Simulation summary

When CaAg5 (P6/mmm) is calculated with r2SCAN meta-GGA, the electrical resistivity of a square nanowire 8 nm wide at 300 K (r2SCAN) is 12.2 uOhm cm.

When Mn2CoNi4Cu (I4/mmm) is calculated with r2SCAN meta-GGA, the formation enthalpy is -0.12 eV/atom.

When KInSb4 (Pnma) (temperature: 300) is calculated with r2SCAN meta-GGA, the phonon thermal conductivity κph in the direction where it is highest, from the Boltzmann equation with r2SCAN at 300 K is 2.44 W m⁻¹ K⁻¹, the isotope-pure κph at T = 300 K, averaged over directions (BTE, r2SCAN) is 1.18 W m⁻¹ K⁻¹, the four-phonon scattering rate of heat-carrying phonons normalized to their total rate at 300 K (Boltzmann equation, r2SCAN functional) is 12.4 %, the thermal-conductivity-weighted median phonon mean free path at 300 K from r2SCAN BTE calculations is 14.8 nm, the a-axis lattice thermal conductivity at 300 K (r2SCAN, phonon BTE) is 0.55 W m⁻¹ K⁻¹ and the κ_lat,b (300 K, BTE, r2SCAN) is 2.44 W m⁻¹ K⁻¹.

We ran r2SCAN+U on ZnFeAl4O8 (F-43m) and found that its G is 97 GPa and its Young's modulus of elasticity is 252 GPa.

We ran r2SCAN+rVV10 on La2ThO (P4/nmm) and found that its formation enthalpy is -1.51 eV/atom.

We ran HSE06, on the structure from r2SCAN, of the electrons alone, at long wavelengths on VO2F (P6_3/m) and found that its HSE06-calculated refractive-index anisotropy Δn is 0.340 and its refractive index n (HSE06) is 1.735.

We ran r2SCAN meta-GGA on SrIr2Sb2 (P4/nmm) and found that its G is 23 GPa and its Young's modulus of elasticity is 66 GPa.

We ran r2SCAN meta-GGA on HfGeS4 (C2/m) and found that its formation enthalpy is -1.02 eV/atom.

We ran r2SCAN+rVV10 on the (110) surface of Ta2W3Si10 (I4/mmm) and found that its electron work function is 4.26 eV.

We ran r2SCAN+rVV10 on Te3Se (P3m1) and found that its total magnetic moment per atom is 0.00 μ_B/atom.

When Ca2AlTaN4 (I-4) is calculated with HSE06, of the electrons alone, at long wavelengths, the birefringence Δn is 0.007 and the n is 2.201.

We ran a constant relaxation time in r2SCAN with spin-orbit coupling on PtSiS (P2_13) (temperature: 300, doping: 20) and found that its S (n-type, 10²⁰ cm⁻³, 300 K, constant τ) is -322 μV K⁻¹ and its S (p-type, 10²⁰ cm⁻³, 300 K, constant τ) is 174 μV K⁻¹.

When CaBiTiNbO6 (R3) is calculated with r2SCAN meta-GGA, the formation enthalpy is -2.61 eV/atom.

When PrBiHf2O7 (Cc) is calculated with r2SCAN meta-GGA, the volume is 14.4 Å3/atom.

When ScRu3C (Pm-3m) is calculated with r2SCAN meta-GGA, the total magnetic moment per atom is 0.00 μ_B/atom.

When a NiAs-type PtSb(11-20) slab (P6_3/mmc) is calculated with r2SCAN meta-GGA, the E_surf is 0.69 J/m^2.